First-principles data

bixbyite In2O3 (space group Ia-3), Al on In's site next to Al on In's site, charge +1, spin 1/2, on the In site with 6 O at a mean 2.18 Å and the In site with 6 O at a mean 2.19 Å, about C1 symmetry, nucleus: In with 6 O at 2.17 to 2.22 Å, 3.88 Å from the atom with the most spin by PBEsol on HSE06 geometries (remark: the isotropic part lacks core polarization) => isotropic ¹¹⁵In hyperfine coupling a -39.3 MHz, axial ¹¹⁵In hyperfine coupling b (A∥ = a + 2b) 2.65 MHz
monoclinic hafnium(IV) oxide (space group P2_1/c), defect pair of an indium dopant on a hafnium site and a lutetium dopant on a hafnium site, charge -1, spin 1/2, about C1 symmetry, nucleus: In with 7 O at 2.11 to 2.38 Å, part of the defect, 2.28 Å from the atom with the most spin by DD-PBE0 on HSE06 geometries (remark: this charge is never the stable one; the isotropic part lacks core polarization) => isotropic ¹¹⁵In hyperfine coupling a -54.9 MHz, axial ¹¹⁵In hyperfine coupling b (A∥ = a + 2b) -1.10 MHz
ZB indium monophosphide, defect pair of a cadmium dopant on an indium site and a cadmium dopant on an indium site, charge -1, spin 1/2, about C2v symmetry, nucleus: In with 4 P at 2.55 to 2.57 Å, 6.4 Å from the atom with the most spin, mean of 2 alike by PBEsol on HSE06 geometries (remark: probably depends on the cell's size; rough, as it's sensitive to the k-mesh; the isotropic part lacks core polarization) => isotropic ¹¹⁵In hyperfine coupling a -12.3 MHz, axial ¹¹⁵In hyperfine coupling b (A∥ = a + 2b) 4.57 MHz
InGaZnO4 (space group P2/m), Tc on Ga's site, Ga and Zn ordered in rows, charge 0, spin 2, about Cs symmetry, nucleus: In with 6 O at 2.15 to 2.29 Å, 3.77 Å from the atom with the most spin by r²SCAN on HSE06 geometries (remark: the isotropic part lacks core polarization) => isotropic ¹¹⁵In hyperfine coupling a 14.0 MHz, axial ¹¹⁵In hyperfine coupling b (A∥ = a + 2b) 0.78 MHz